Calculated properties

DFT (r2SCAN) predicts that tetragonal TlPaO4 (space group P4/nbm) has an electronic dielectric constant of 6.15, a lowest optical phonon frequency of 50 cm⁻¹ and a highest Γ-point phonon frequency including LO–TO splitting of 623 cm⁻¹. hybrid DFT (HSE06) gives rhombohedral ordered K0.5Na0.5AlH4 (space group R-3m) a calculated bandgap of 5.90 eV. Experiment gives TiO2 (anatase, I41/amd) a band gap of 3.2 eV (bulk value). hybrid DFT (HSE06) gives TiO2 (space group Pmmn) a calculated bandgap of 4.70 eV. DFT (r2SCAN) gives monoclinic BaTiOF4 (space group C2) a magnetization M of 0.00 μB/atom. DFT (r2SCAN) predicts that orthorhombic WRu3B8 (space group Pmm2) has a mass density of 8.82 g/cc, a formation energy with respect to competing phases of -1 meV per atom, a cohesive energy E_c of 6.70 eV per atom and a DOS at E_F of 0.24 per eV per atom. DFT (r2SCAN) predicts that tetragonal KAlSiO4 (space group I-4) has a maximum electromechanical coupling coefficient k_t² of 8.0 %, a maximum longitudinal piezoelectric stress coefficient of 0.58 C m⁻² and a hydrostatic piezoelectric strain constant of 0.0 pC/N. DFT (r2SCAN) gives Dy2Ti3O9 (space group Pnma) (remark: 4f moments left out) a magnetization M of 0.00 μB/atom. r²SCAN+D4 gives orthorhombic ordered Ga0.5Al0.5ICl (space group Fmm2) a calculated bandgap of 3.86 eV. DFT (r2SCAN) predicts that monoclinic CsCuH2 (space group C2/c) has a magnetization M of 0.00 μB/atom. PBEsol, at 300 K with vibrations gives Ce4PdTl12 (space group Im-3m) a vibrationally corrected PBEsol equilibrium volume at room temperature of 26.29 Å³ per atom. DFT (r2SCAN) gives tetragonal RbLiO (space group P4/nmm) an effective mass of electrons of 0.43 m_e. r²SCAN+rVV10 gives InSiHS (space group P21/m) an effective mass of electrons of 0.42 m_e. r²SCAN+rVV10 predicts that orthorhombic KTe3 (space group Cmcm) has a total solar absorptance of a smooth, flat surface of 32 %, a negative of the ratio of the real to the imaginary part of the permittivity at 633 nm of 9.14 and a power reflection coefficient at 633 nm of 68 %. vdW-DF-cx gives BaPb2Cl6 (space group P31m) a mean atomic volume of 27.3 Å³ per atom. r²SCAN+rVV10 predicts that Cs2AgPBr6 (space group Fm-3m) has a m*_DOS,e of 0.64 m_e, an effective electron mass m_n* in the direction of lowest mass of 0.26 m_e, an effective electron mass m_n* in the direction of largest mass of 0.26 m_e, an energy of the next band above the CBM at the same k-point, relative to the CBM of 2.60 eV, a hole DOS mass of 1.02 m_e and a minimum eigenvalue of the hole effective-mass tensor of 0.35 m_e. DFT-PBEsol gives tetragonal Co3Cu2Be2Al2 (space group I4/mmm) a calculated bandgap of 0.00 eV.